Compound & Space group & Functional & Formation energy from the elements [eV/atom] \\
\hline
Ba3Ca3InBi2 & P-62m & r2SCAN+rVV10 & -0.9 \\